| compound | symmetry | system | method | remark | result |
|---|---|---|---|---|---|
| magnesium hexafluoroantimonate | P-1 | mobile holes (h⁺) | r²SCAN with spin–orbit coupling | The holes are so heavy that they may hop rather than move in bands, which the calculation assumes | Seebeck coefficient at 300 K (doping 1e+18 per cm³) 815 μV/K; Seebeck coefficient at 300 K (doping 1e+19 per cm³) 616 μV/K; Seebeck coefficient at 300 K (doping 1e+20 per cm³) 419 μV/K; Seebeck coefficient at 300 K (doping 1e+21 per cm³) 226 μV/K |
| Y3VO6 | Cmc21 | at 600 K | r²SCAN+U | - | lattice thermal conductivity within one 100 nm grain (a) 2.0 W/(m K); lattice thermal conductivity within one 100 nm grain (b) 1.9 W/(m K); lattice thermal conductivity within one 100 nm grain (c) 2.6 W/(m K) |
| Nb$_{2}$FeNiSn$_{2}$ | I-42d | evaluated at temperature T = 600 K | r2SCAN meta-GGA | - | lattice thermal conductivity (a) 8.4 W/(m K); lattice thermal conductivity (b) 8.4 W/(m K); lattice thermal conductivity (c) 8.2 W/(m K) |
| tetragonal strontium tungstate | - | W 4f, reference: tungsten, in space group 229 | r2SCAN meta-GGA | - | binding energy from the valence band top 32.45 eV; binding energy shift 1.05 eV; initial state part of the shift -1.04 eV; screening part of the shift 2.09 eV |
| PbFCl-type praseodymium oxychloride | - | - | r2SCAN meta-GGA | - | percent change of axes for 1 percent of volume (a) 0.26; percent change of axes for 1 percent of volume (c) 0.48 |
| BaYCuSe$_{3}$ | Cmcm | mobile holes (h⁺) | r²SCAN with spin–orbit coupling | The undoped crystal's own electrons and holes change the coefficient by 10 μV/K or more up to 10¹⁸ per cm³ at 900 K, and the second set's often at heavier doping and lower temperature too. Those values hang on the gap, and on giving electrons and holes the same relaxation time. r2SCAN usually makes a gap too narrow. HSE06 gives these bands a gap of 1.68 eV | highest power factor over relaxation time (with a coefficient of at least 100 microvolt per K, 300 K) 4.8 ×10¹⁰ W/(m K² s) |
| YCu4Al | Cmmm | - | r2SCAN meta-GGA | - | phonon energy below which half of the resistivity at 77 K lies 13 meV |
| defect chalcopyrite zinc gallium telluride | - | - | r2SCAN meta-GGA | - | refractive indices for light polarised (across c) 3.004; refractive indices for light polarised (along c) 3.028 |
| V$_{2}$Sb(PO$_{4}$)$_{3}$ | C2/c | - | r²SCAN+U | has imaginary modes; without LO-TO splitting | top optical phonon 1218 cm⁻¹ |
| magnesium telluride | R-3m | evaluated at temperature T = 300 K | r²SCAN+rVV10 | - | median free path (heat carriers) 69 nm; median speed (heat carriers) 1.7 km/s; median lifetime (heat carriers) 31 ps |
| YSi$_{3}$N$_{5}$ | P2$_{1}$2$_{1}$2$_{1}$ | evaluated at temperature T = 600 K | r2SCAN meta-GGA | - | lattice thermal conductivity 2.8 W/(m K); isotopically pure lattice thermal conductivity 2.8 W/(m K); lattice thermal conductivity in 100 nm grains 2.4 W/(m K); lattice thermal diffusivity 0.89 mm²/s; isochoric heat capacity 3.09 MJ/(m³ K); heat capacity weighted anharmonic linewidth percent of frequency 2.5 |
| Gd$_{2}$GeO$_{5}$ | Pnma | evaluated at temperature T = 300 K | r2SCAN meta-GGA | - | median free path (heat carriers) 78 nm; median speed (heat carriers) 2.9 km/s; median lifetime (heat carriers) 24 ps |